Calculated properties

surface reaction HCHO* → CH₂* + O* on the (111) face of rhodium at an initial methylcyclopentadienyl (MeCp) coverage of 1.9 nm⁻², surface cell area 1.57 nm² by RPBE//rev-vdW-DF2 (remark: any barrier to entering the layer is left out) -> apparent activation energy relative to the gas-phase reactant 0.78 eV
reaction Ni(dmap)2* → Ni(dmap)* + dmap* on Al/Ni-terminated NiAl(110) precovered with 1.8 CH3CH(CH2)CH3 per nm², 1.64 nm² cell, dmap: 1-dimethylamino-2-propoxide by optB88-vdW//rev-vdW-DF2 (remark: the same calculation in rev-vdW-DF2 missed its lab check on clean surfaces' barriers; the path may rise further; any barrier to entering the layer is left out; only an estimate, as no saddle converged; DFT didn't follow the whole path) -> apparent activation energy relative to the gas-phase reactant -2.35 eV
decomposition of surface-bound MoOCl₃ to surface-bound MoOCl₂ and Cl on Mo(110) with 10.7 coadsorbed NH per nm², surface cell area 1.12 nm² by optB88-vdW//rev-vdW-DF2 (remark: the same calculation in rev-vdW-DF2 missed its lab check on clean surfaces' barriers; the layer rearranges into a higher form than its reference, and a lower one may exist) -> apparent activation energy relative to the gas-phase reactant -2.48 eV, coverage-induced shift of the transition-state energy from its clean-surface value, both relative to the gas phase 2.62 eV
H loss from adsorbed AlH(CH₃)₂ to give Al(CH₃)₂* and H* on the Al/Ir termination of IrAl(110) in the presence of preadsorbed Ir (15.6 atoms nm⁻²), surface cell area 1.02 nm² by RPBE//rev-vdW-DF2 -> apparent activation energy relative to the gas-phase reactant -1.98 eV
decomposition of surface-bound NH₃ to surface-bound NH₂ and H on Ru(0001) with 9.8 coadsorbed CO per nm², surface cell area 1.02 nm² by r2SCAN+rVV10//rev-vdW-DF2 (remark: the same calculation in rev-vdW-DF2 missed its lab check on clean surfaces' barriers; any barrier to entering the layer is left out) -> apparent activation energy relative to the gas-phase reactant -0.04 eV
decomposition of surface-bound CH₃OH to surface-bound CH₃O and H on Ir(111) with 2.9 coadsorbed CH₂CHCH₂ per nm², surface cell area 1.03 nm² by rev-vdW-DF2 (remark: this method missed its lab check on clean surfaces' barriers; any barrier to entering the layer is left out) -> apparent activation energy relative to the gas-phase reactant 0.03 eV
the reaction SiHCl3* → SiCl3* + H* on Si-terminated TaSi2(10-12) precovered with 7.9 Br per nm², 1.53 nm² cell by optB88-vdW//rev-vdW-DF2 (remark: the same calculation in rev-vdW-DF2 missed its lab check on clean surfaces' barriers; the layer has a lower arrangement that the search missed; the barrier may be too high, as the path starts above the reactants' lowest state; the surface itself rearranges; the layer rearranges into a higher form than its reference, and a lower one may exist; may include a further rebuilding of the surface) -> apparent activation energy relative to the gas-phase reactant 1.70 eV
decomposition of SiH₃Cl* to SiH₂Cl* + H* on the Ni/Si termination of NiSi(111) in the presence of preadsorbed nickel (7.8 atoms/nm²), surface cell area 1.16 nm² by optB88-vdW//rev-vdW-DF2 (remark: the same calculation in rev-vdW-DF2 missed its lab check on clean surfaces' barriers; the saddle is mainly another motion than the bond's breaking) -> apparent activation energy relative to the gas-phase reactant -1.33 eV
Si₃H₈* → SiH₃SiHSiH₃* + H* on Mo₃Si(110), Si-terminated, 3.7 PF₃ nm⁻² precoverage, surface cell area 1.35 nm² by r2SCAN+rVV10//rev-vdW-DF2 (remark: the same calculation in rev-vdW-DF2 missed its lab check on clean surfaces' barriers; the barrier may be too high, as the path starts above the reactants' lowest state; the layer rearranges into a higher form than its reference, and a lower one may exist) -> apparent activation energy relative to the gas-phase reactant -0.71 eV, coverage-induced shift of the transition-state energy from its clean-surface value, both relative to the gas phase 1.16 eV
reaction Co(acac)2* → Co(CH3C(O)CHC(CH2)O)(acac)* + H* on Si-terminated CoSi2(111) precovered with 2.7 N(CH3)2 per nm², 1.49 nm² cell, acac: acetylacetonate by RPBE//rev-vdW-DF2 -> apparent activation energy relative to the gas-phase reactant 2.27 eV, coverage-induced shift of the transition-state energy from its clean-surface value, both relative to the gas phase 1.23 eV
SiH₃N(CH₃)₂* → SiH₂N(CH₃)₂* + H* on Si-terminated tetragonal MoSi₂(112) with 16.9 preadsorbed Si atoms/nm², surface cell area 1.24 nm² by rev-vdW-DF2 (remark: this method missed its lab check on clean surfaces' barriers; the layer has a lower arrangement that the search missed; the surface itself rearranges; the layer rearranges into a lower form than its reference) -> apparent activation energy relative to the gas-phase reactant -0.20 eV